Computed values

Formula	Symmetry	System	Method	Remark	Result
InAl₃N₄	No. 31	temperature: 300, grain: 20	HSE06 hybrid DFT	-	phonon thermal conductivity in the direction of highest conductivity at 300 K from HSE06 Boltzmann transport calculations 83.68 W/m-K; isotropic average of κl at 300 K in the absence of isotopic disorder (HSE06 Boltzmann transport calculation) 79.80 W/m-K; HSE06-BTE ratio of four-phonon to total scattering for heat-conducting modes at T = 300 K 2.0 %; κ-weighted median phonon MFP (HSE06, BTE, 300 K) 791.2 nm; a-axis lattice thermal conductivity at 300 K (BTE, HSE06) 83.38 W/m-K; κph,b (300 K, HSE06 BTE) 71.49 W/m-K
Nd2PdPtO5	Pm	temperature: 300	HSE06 hybrid DFT	-	phonon thermal conductivity in the direction of highest conductivity at 300 K from HSE06 Boltzmann transport calculations 8.01 W/m-K; isotropic average of κl at 300 K in the absence of isotopic disorder (HSE06 Boltzmann transport calculation) 6.82 W/m-K; HSE06-BTE ratio of four-phonon to total scattering for heat-conducting modes at T = 300 K 4.8 %; κ-weighted median phonon MFP (HSE06, BTE, 300 K) 66.3 nm; a-axis lattice thermal conductivity at 300 K (BTE, HSE06) 5.87 W/m-K; κph,b (300 K, HSE06 BTE) 8.01 W/m-K
CuPtF₆	No. 2	temperature: 300	HSE06 hybrid DFT	without scattering by spins	phonon thermal conductivity in the direction of highest conductivity at 300 K from HSE06 Boltzmann transport calculations 3.40 W/m-K; isotropic average of κl at 300 K in the absence of isotopic disorder (HSE06 Boltzmann transport calculation) 2.65 W/m-K; a-axis lattice thermal conductivity at 300 K (BTE, HSE06) 2.31 W/m-K; κph,b (300 K, HSE06 BTE) 2.25 W/m-K; lattice thermal conductivity along the c axis at 300 K (BTE, HSE06) 2.45 W/m-K
HfSnO₄	No. 15	-	HSE06 hybrid DFT	-	phonon thermal conductivity in the direction of highest conductivity at 300 K from HSE06 Boltzmann transport calculations 6.82 W/m-K
TiSn₇O₁₆	No. 65	temperature: 300	HSE06 hybrid DFT	-	phonon thermal conductivity in the direction of highest conductivity at 300 K from HSE06 Boltzmann transport calculations 26.48 W/m-K; isotropic average of κl at 300 K in the absence of isotopic disorder (HSE06 Boltzmann transport calculation) 25.38 W/m-K; HSE06-BTE ratio of four-phonon to total scattering for heat-conducting modes at T = 300 K 3.8 %; κ-weighted median phonon MFP (HSE06, BTE, 300 K) 74.7 nm; a-axis lattice thermal conductivity at 300 K (BTE, HSE06) 24.79 W/m-K; κph,b (300 K, HSE06 BTE) 22.59 W/m-K
CuOsF₆	No. 2	temperature: 300	HSE06 hybrid DFT	without scattering by spins	phonon thermal conductivity in the direction of highest conductivity at 300 K from HSE06 Boltzmann transport calculations 5.88 W/m-K; isotropic average of κl at 300 K in the absence of isotopic disorder (HSE06 Boltzmann transport calculation) 3.87 W/m-K; a-axis lattice thermal conductivity at 300 K (BTE, HSE06) 4.27 W/m-K; κph,b (300 K, HSE06 BTE) 2.78 W/m-K; lattice thermal conductivity along the c axis at 300 K (BTE, HSE06) 5.86 W/m-K
chalcopyrite-type CuPN₂	-	temperature: 300	HSE06 hybrid DFT	-	phonon thermal conductivity in the direction of highest conductivity at 300 K from HSE06 Boltzmann transport calculations 21.44 W/m-K; isotropic average of κl at 300 K in the absence of isotopic disorder (HSE06 Boltzmann transport calculation) 19.46 W/m-K; HSE06-BTE ratio of four-phonon to total scattering for heat-conducting modes at T = 300 K 16.6 %; κ-weighted median phonon MFP (HSE06, BTE, 300 K) 561.2 nm; a-axis lattice thermal conductivity at 300 K (BTE, HSE06) 18.39 W/m-K; κph,b (300 K, HSE06 BTE) 18.39 W/m-K
double perovskite Sr₂AlTaO₆	No. 225	temperature: 300	HSE06 hybrid DFT	-	phonon thermal conductivity in the direction of highest conductivity at 300 K from HSE06 Boltzmann transport calculations 9.11 W/m-K; isotropic average of κl at 300 K in the absence of isotopic disorder (HSE06 Boltzmann transport calculation) 9.15 W/m-K; HSE06-BTE ratio of four-phonon to total scattering for heat-conducting modes at T = 300 K 15.9 %; κ-weighted median phonon MFP (HSE06, BTE, 300 K) 7.0 nm; a-axis lattice thermal conductivity at 300 K (BTE, HSE06) 9.11 W/m-K; κph,b (300 K, HSE06 BTE) 9.11 W/m-K
Sr2Si5N8	Cc	temperature: 300	HSE06 hybrid DFT	-	phonon thermal conductivity in the direction of highest conductivity at 300 K from HSE06 Boltzmann transport calculations 10.76 W/m-K; isotropic average of κl at 300 K in the absence of isotopic disorder (HSE06 Boltzmann transport calculation) 9.59 W/m-K; HSE06-BTE ratio of four-phonon to total scattering for heat-conducting modes at T = 300 K 4.6 %; κ-weighted median phonon MFP (HSE06, BTE, 300 K) 159.8 nm; a-axis lattice thermal conductivity at 300 K (BTE, HSE06) 10.05 W/m-K; κph,b (300 K, HSE06 BTE) 7.79 W/m-K
NaFeS₂	No. 33	temperature: 300	HSE06 hybrid DFT	without scattering by spins	phonon thermal conductivity in the direction of highest conductivity at 300 K from HSE06 Boltzmann transport calculations 2.03 W/m-K; isotropic average of κl at 300 K in the absence of isotopic disorder (HSE06 Boltzmann transport calculation) 1.67 W/m-K; a-axis lattice thermal conductivity at 300 K (BTE, HSE06) 1.37 W/m-K; κph,b (300 K, HSE06 BTE) 2.03 W/m-K; lattice thermal conductivity along the c axis at 300 K (BTE, HSE06) 1.59 W/m-K
Zn₂SnON₂	No. 119	temperature: 300, grain: 20	HSE06 hybrid DFT	-	phonon thermal conductivity in the direction of highest conductivity at 300 K from HSE06 Boltzmann transport calculations 58.83 W/m-K; isotropic average of κl at 300 K in the absence of isotopic disorder (HSE06 Boltzmann transport calculation) 59.21 W/m-K; HSE06-BTE ratio of four-phonon to total scattering for heat-conducting modes at T = 300 K 6.7 %; κ-weighted median phonon MFP (HSE06, BTE, 300 K) 224.8 nm; a-axis lattice thermal conductivity at 300 K (BTE, HSE06) 58.83 W/m-K; κph,b (300 K, HSE06 BTE) 58.83 W/m-K
Zn₄Sn₃O₁₀	No. 31	temperature: 300	HSE06 hybrid DFT	-	phonon thermal conductivity in the direction of highest conductivity at 300 K from HSE06 Boltzmann transport calculations 28.82 W/m-K; isotropic average of κl at 300 K in the absence of isotopic disorder (HSE06 Boltzmann transport calculation) 19.69 W/m-K; HSE06-BTE ratio of four-phonon to total scattering for heat-conducting modes at T = 300 K 5.5 %; κ-weighted median phonon MFP (HSE06, BTE, 300 K) 71.7 nm; a-axis lattice thermal conductivity at 300 K (BTE, HSE06) 28.82 W/m-K; κph,b (300 K, HSE06 BTE) 10.10 W/m-K